DFT results

According to r2SCAN+rVV10, the reaction AsH3(g) → AsH2* + H* (dissociative adsorption; AsH2 goes to the Ga atom and H to the N atom) at two bonded surface atoms (bare Ga and bare N) on clean (10-10) face of GaN (1.32 nm² slab cell) has a d(As–Ga) at the TS (bond formed) of 2.84 Å, a d(H–N) at the TS (bond formed) of 1.58 Å, a R(As-H) in the transition-state geometry, bond broken of 1.71 Å and a lower bound on ν_imag at the transition state of 881 cm^-1.
At the r2SCAN+rVV10 level, the reaction AsH3(g) → AsH2* + H* (dissociative adsorption; AsH2 goes to the Ga atom and H to the As atom) at the two atoms of one dimer (bare Ga and bare As) on clean GaAs(001) with α-type c(4×4) reconstruction (the block's central dimer, A_cell = 1.28 nm²) shows a d(As–Ga) at the TS (bond formed) of 2.48 Å, a d(H–As) at the TS (bond formed) of 1.81 Å, a R(As-H) in the transition-state geometry, bond broken of 1.85 Å and a lower bound on ν_imag at the transition state of 830 cm^-1.